According to r2SCAN+rVV10, RuO4(ads) on clean Ir(111) (adsorbed as the whole molecule, 0.98 per square nanometre) (remark: at best metastable, as a reacted form is lower in r2SCAN+rVV10) has a shortest bond from adsorbate Ru to surface Ir of 2.56 angstrom, a shortest bond from adsorbate O to surface Ir of 1.89 angstrom and a largest Δd(Ru-O) on adsorption of 0.241 angstrom.